First-principles data

MgTiN2 in Pnma, V substituting for Ti, 25% V by r²SCAN → lattice parameter a 6.045 Å, b-axis lattice constant 4.242 Å, length of lattice vector c 7.040 Å, ⟨d<sub>NN</sub>⟩ (dopant site, 5-fold coordination) 1.989 Å, change in average atomic volume -1.388 %
Sn<sub>3</sub>Si<sub>4</sub> in R3m, No. 160 by vdW-DF-cx (remark: doubtful: it includes the strain energy of another functional's geometry) → heat of formation 0.20 eV/atom